Computed values

LAK on r²SCAN geometries predicts that an O atom (bonded to 1 Ga and 2 Zn; 3.21 Å from the defect) at an O vacancy holding two H (charge +2; as one H on metal and a hydroxyl; the missing O was bonded to 1 In, 1 Ga and 1 Zn; nearest metals Ga at 1.8 Å, In at 2.4 Å, Zn at 2.5 Å, Zn at 3.0 Å and Ga at 3.6 Å) in amorphous-phase InGaZnO4 (remark: such values missed their lab check; a learned potential made the glass) has a C_Q (e²qQ/h) of ¹⁷O of 3.96 MHz.